Simulation summary

* TiMo5 (P-1): SOGGA D(E) averaged from about 0.4 eV below to about 0.4 eV above EF 0.596 states/eV per atom
* tetragonal ordered Ga0.2Al0.8P (#82), (001) plane strained biaxially by +1.6%: DFT-PBEsol (remark: without LO-TO splitting) ω_max(Γ) 428 cm^-1
* tetragonal Cs2HgGeSe4 (#121), uniaxial strain ∥ [110]: -2.4%: r2SCAN50+SOC calculated direct gap Eg,dir 4.707 eV
* K2S (Fm-3m), +2% uniaxial strain along [111]: DFT-PBEsol calculated band-gap energy 2.30 eV
* TiWAu (P-3m1): DFT-PBEsol product of resistivity and electron mean free path in the ab plane 15.17 10⁻¹⁶ Ω m², product of resistivity and electron mean free path along the c direction 9.628 10⁻¹⁶ Ω m², Poisson's ratio (Voigt–Reuss–Hill average) 0.348, longitudinal wave velocity of the polycrystalline aggregate 4.455 km s⁻¹, transverse elastic wave velocity in the polycrystal 2.151 km s⁻¹, elastic Debye temperature θD 286.0 K
* orthorhombic B2Al2N3As (#25): DFT-r2SCAN softest optical mode frequency at q = 0 (negative if unstable) -292.6 cm^-1
* rhombohedral Pt3SO5 (#146): DFT (LDA) (remark: doubtful: it includes the strain energy of another functional's geometry) E_f -0.71 eV atom⁻¹
* cubic NbNiCd (#216): DFT-HSE06 D(E) averaged from about 0.2 eV below to about 0.2 eV above EF 1.163 states/eV per atom, average band velocity magnitude at EF 2.882 10⁵ m/s
* rhombohedral ordered HfGa0.5Al1.5 (#166): PET-MAD-S 1.6 (machine-learned potential) E_f -0.49 eV atom⁻¹
* orthorhombic SrPd2Al (#59): DFT-PBEsol elastic Debye temperature θD 238.6 K
* rhombohedral AlTe (#166), (0001) plane strained biaxially by +0.75%: PBEsol on HSE06 bands + spin-orbit coupling μn (directional avg., T = 300 K) 89.60 cm2/V·s, mean electron mobility in the plane of strain at 300 K 79.33 cm2/V·s, μe,⊥(300 K) along the strain-plane normal 110.2 cm2/V·s, μh (300 K, directional average) 212.4 cm2/V·s, in-plane averaged hole mobility μh (strained plane, T = 300 K) 101.6 cm2/V·s, mobility of holes along the normal to the strained plane at T = 300 K 434.0 cm2/V·s
* rhombohedral ordered PbS0.25Se0.5Te0.25 (#160), at 3 GPa: r2SCAN+SOC mean atomic volume 28.2 A^3/atom